r2SCAN+rVV10 predicts that tricarbonyl(1,3-cyclohexadiene)ruthenium adsorbed on a full inhibitor layer of pyridine (bound by pyridine → C5H4N* + ½ H2; 4.7 per nm²), less one molecule per cell, on bare Cu(111) (1.48 nm² cell) has a shortest O–H distance between the molecule and an inhibitor (O in the molecule, H in the inhibitor) of 2.42 Å, a z(Ru, precursor) − z(top heavy atom, undisturbed layer) of 2.0 Å and an adsorbate net charge from Bader analysis of -0.03 e.